First-principles data

When V₆Mo₂Mn (space group No. 12) is calculated with DFT-PBEsol, the cell volume per atom is 13 A^3/atom.

We ran DFT-HSE06 on the (100) surface of MnZrS₃ (space group No. 11) (t_film = 13.9 Å) (remark: doubtful: this k-mesh is coarse for a metal) and found that its WF is 5.3 eV.